| compound | case | functional | remark | result |
|---|---|---|---|---|
| bare Mo(110) | C atom (in C8H10O2Ru; bonded to 3 H and C; one of 2 alike) of reacted tricarbonyl(2,3-dimethylbutadiene)ruthenium (split into C8H10O2Ru (on Mo) and CO (on Mo)), coverage 0.89 per nm² | PBEsol ΔSCF on r²SCAN+rVV10 geometries | not checked against measurements; other products may be lower; the hole is probably overscreened in this small cell; a charge-transfer final state, so the main line may lie higher | core-level C 1s binding-energy shift (relative to C bonded to 3 H and C in gaseous Ru(dmbd)(CO)3, after adding the adsorbate-free surface's work function) -1.16 eV |
| amorphous HfO₂ surface with OH at an areal density of 6.7 nm⁻² | C atom (bonded to H and 2 C; one of 5 alike) of intact adsorbed PhSH, areal coverage of 0.84 per square nanometer | PBEsol ΔSCF on r²SCAN+rVV10 geometries | not checked against measurements; one small patch, and a learned potential made the glass | core-level C 1s binding-energy shift (relative to C bonded to H and 2 C in gaseous PhSH, 1.39 and 1.40 Å from its heavy neighbours) -0.77 eV |
| SiO₂(101) (α-cristobalite, single SiOH: 4.9 nm⁻²) | C atom (in a molecule with no bond to the surface; bonded to 3 H and C; one of 3 alike) of intact adsorbed NEt3, areal coverage of 0.61 per square nanometer | HSE06 ΔSCF on r²SCAN+rVV10 geometries | not checked against measurements | core-level C 1s binding-energy shift (relative to C bonded to 3 H and C in gaseous NEt3) 0.03 eV |
| clean C54-TiSi₂(001) slab | C atom (in C4H10Ga; bonded to 2 H, C and Ga) of reacted GaEt3 (split into C4H10Ga (on Si and Ti) and C2H5 (on Si and Ti)), areal coverage of 0.64 per square nanometer | PBEsol ΔSCF on r²SCAN+rVV10 geometries | not checked against measurements; the thin slab distorts; the surface is metastable, as it has a lower form; other products may be lower | core-level C 1s binding-energy shift (relative to C bonded to 2 H, C and Ga in gaseous GaEt3, after adding the adsorbate-free surface's work function) -1.14 eV |
| pristine Ru(0001) | C atom (bonded to H and 2 C, and to Ru of the surface; one of 2 alike) of intact adsorbed pyridine, areal coverage of 0.99 per square nanometer | PBEsol ΔSCF on r²SCAN+rVV10 geometries | not checked against measurements | core-level C 1s binding-energy shift (relative to C bonded to H and 2 C in gaseous pyridine, 1.39 and 1.39 Å from its heavy neighbours, after adding the adsorbate-free surface's work function) -1.31 eV |
| hydroxylated α-Al₂O₃(0001) slab carrying 15.3 bridging OH groups per square nanometer of surface | C atom (in a molecule with no bond to the surface; bonded to 2 H, O and C) of intact adsorbed EtOH, areal coverage of 0.73 per square nanometer | HSE06 ΔSCF on r²SCAN+rVV10 geometries | not checked against measurements | core-level C 1s binding-energy shift (relative to C bonded to 2 H, O and C in gaseous EtOH) -1.13 eV |
| dimerized Si(100) (2×1) fully covered by OH/H pairs, one per dimer, with the OH groups in line along one side of the row | C atom (in CO2; bonded to 2 O, and to Si of the surface) of reacted CO2 (inserted into a surface Si-Si bond), areal coverage of 0.85 per square nanometer | r²SCAN ΔSCF on r²SCAN+rVV10 geometries | not checked against measurements; other products may be lower; less sure, as electrons probably drifted into a level that the hole pulls down | C 1s XPS peak shift in binding energy, referenced to C with 2 bonded O neighbours in CO₂ vapour -5.76 eV; final-state relaxation contribution to the C 1s chemical shift from carbon bonded to 2 oxygen atoms in the free CO₂ molecule -4.39 eV |
| bare RuAl(110) | C atom (bonded to H and 2 C, and to Ru of the surface; one of 2 alike) of intact adsorbed Pt(MeCp)Me3, coverage 1.00 per nm² | RPBE ΔSCF on r²SCAN+rVV10 geometries | not checked against measurements; partly dissociated, with a bond stretched by over 18%; at best metastable, as a reacted form is lower | core-level C 1s binding-energy shift (relative to C bonded to H, 2 C and Pt in gaseous Pt(MeCp)Me3, 1.41, 1.43 and 2.33 Å from its heavy neighbours, after adding the adsorbate-free surface's work function) -1.79 eV |